Calculated properties

With LAK on r2SCAN geometries, we obtain for an O atom (bonded to 2 In and 2 Zn; 3.53 Å from the defect) at interstitial H (charge -1; as a hydroxyl; nearest metals Zn at 2.3 Å, In at 2.4 Å, Zn at 2.4 Å, Zn at 2.5 Å and Zn at 2.8 Å) in non-crystalline InGaZnO$_4$ (remark: such values missed their lab check; a learned potential made the glass; it may ionize in a larger cell; metals trap two of the electrons, and in HSE06 such forms are almost never as stable as charge +1; includes a lasting rearrangement of the glass) a quadrupole coupling C_Q of ¹⁷O of -2.64 MHz.

Calculations on a vacancy of Si in alpha-quartz SiO2 (P3221) (net spin 0 μB at charge 0 and 1 μB at charge -1, in a metastable form at charge -1) with DD-r2SCAN + one-dimensional multiphonon theory with HSE06 coupling (remark: a lower electronic state was found; one charge is never the lowest (negative U); one vibration describes it poorly; from an extrapolated curve; such values missed their lab check badly, and real capture can be far faster) yield a direct multiphonon capture cross-section at 300 K (electron capture at charge 0) of 3.2e-14 cm².

Calculations on Mo(NH$_2$)Cl$_5$*-to-Mo(HCl)(NH)Cl$_4$* conversion on Mo/N-terminated beta-Mo$_2$N(001) with harmonic transition-state theory on RPBE//rev-vdW-DF2 (remark: only an estimate, as no saddle converged; further bonds break past the saddle) yield a log10 of the forward rate constant in s⁻¹ (200 °C) of -4.6, a log10 of the forward rate constant in s⁻¹ (300 °C) of -1.4, a log10 of the forward rate constant in s⁻¹ (400 °C) of 0.9 and a log10 of the backward rate constant in s⁻¹ (300 °C) of 2.7.

Calculations on a freestanding 2.94 nm thick membrane with (111) surface orientation, made of Pt (platinum) (#225) (thickness 13 ML, temperature 300 K, current direction [1-21]) with DFT (PBEsol) (remark: not checked against measurements) yield a ballistic conductance per width of 67.6 G₀/nm, a ballistic conductance per cross-sectional area of 1.78 ×10¹⁵ S/m², a ratio to the bulk's ballistic conductance per area of 0.823 and a ratio to the bulk's conductivity (at the same constant relaxation time) of 0.701.

With DFT (r2SCAN), we obtain for an In atom (neighbours O at 2.07, 2.07, 2.12, 2.16 and 2.23 Å; nearest metal In at 3.07 Å; 2.5 Å from the defect) at an O vacancy (charge +2; the missing O was bonded to 2 In, 1 Ga and 1 Zn; nearest metals Zn at 2.1 Å, In at 2.5 Å, In at 2.5 Å, Ga at 2.7 Å and In at 3.5 Å) in amorphous InGaZnO_x (In/Ga/Zn molar ratio 3/1/1) (remark: not checked against measurements; a learned potential made the glass; includes a lasting rearrangement of the glass; without the cell's charged background, about 0.2 eV higher per unit of positive charge; with the core hole its sign may differ) an initial-state In 1s binding-energy shift (relative to its element's mean in the defect-free film) of 0.08 eV and an initial-state In 1s binding-energy shift (relative to the same atom without the defect) of 0.44 eV.

With PW6B95-D3(BJ) on a saddle from the learned potential OrbMol-v2, we obtain for the gas-phase formation of MoO(HCOO)F3 and HF from MoOF4 and HCOOH by protonolysis (remark: not checked against measurements; DFT didn't confirm this saddle) a transition-state electronic energy relative to the separated reactants (singlet path) of -36.5 kJ/mol.

Calculations on Si–O bond scission in aqueous Si(OH)$_2$F-OSiH$_3$, a molecular model of SiO$_2$, by H2O with the aid of HF (with 3 extra explicit water molecules and 1 M etchant, via an associative route) with r2SCAN-D4/SMD//B3LYP-D4 (remark: this method missed its lab check; the change with temperature is unreliable) yield a log10 of the Eyring rate per bond in s⁻¹ (80 °C, 1 mol/L of etchant) of 2.5.

Calculations on the gas-phase reaction Te(NEt2)2 → Te(NHEt)(NEt2) + C2H4 with transition-state theory on PBE0-D3(BJ) (remark: not checked against measurements) yield a log10 of the high-pressure rate constant in s⁻¹ (200 °C) of -14.6, a log10 of the high-pressure rate constant in s⁻¹ (300 °C) of -9.7 and a log10 of the high-pressure rate constant in s⁻¹ (400 °C) of -6.3.

With HSE06 on r2SCAN+rVV10 geometries, we obtain for a 5-layer stack of MoS2 in AbA CaC BcB CaC AbA stacking (sites lettered from the bottom, anions in capitals) (remark: not checked against measurements) a mean electrostatic potential at layer 2's atoms minus layer 1's (from the bottom) of 56.9 mV, a mean electrostatic potential at layer 3's atoms minus layer 2's (from the bottom) of 51.0 mV, a mean electrostatic potential at layer 4's atoms minus layer 3's (from the bottom) of -51.0 mV and a mean electrostatic potential at layer 5's atoms minus layer 4's (from the bottom) of -56.9 mV.

With r2SCAN on HSE06 geometries, we obtain for a substitutional carbon impurity at the aluminum site (C$_{\mathrm{Al}}$) in α-alumina (charge +2, spin 1/2, about C1 symmetry, nucleus: Al with 6 O at 1.86 to 2.02 Å, 2.02 Å from the atom with the most spin) a quadrupole coupling eQVzz/h of ²⁷Al of 3.55 MHz and a net spin on the atom (in its Voronoi cell) of -0.006 electrons.

Calculations on H diffusion into the Al(111) surface (θ_H = 2.0 atoms/nm², lowest surface minimum → lowest subsurface minimum ≤ 2.15 Å deep, tunneling excluded) with BEEF-vdW + harmonic transition-state theory on rescaled rev-vdW-DF2 geometries and vibrations yield a log10 of the rate constant in s⁻¹ (200 °C) of 6.8, a log10 of the rate constant in s⁻¹ (300 °C) of 8.0 and a log10 of the rate constant in s⁻¹ (400 °C) of 8.8.

Calculations on the reaction Al(CH3CH(CH2)CH3)3Cl* + Ti(CH3)Cl2* → Al(CH3CH(CH2)CH3)2Cl* + Ti(CH3CH(CH2)CH3)(CH3)Cl2* on Al-terminated γ-TiAl(110) with harmonic transition-state theory on optB88-vdW//rev-vdW-DF2 (remark: the same calculation in rev-vdW-DF2 missed its lab check on barriers) yield a log10 of the forward rate constant in s⁻¹ (200 °C, per site at unit coverages) of 2.2, a log10 of the forward rate constant in s⁻¹ (300 °C, per site at unit coverages) of 3.9, a log10 of the forward rate constant in s⁻¹ (400 °C, per site at unit coverages) of 5.1 and a log10 of the backward rate constant in s⁻¹ (300 °C, per site at unit coverages) of 1.2.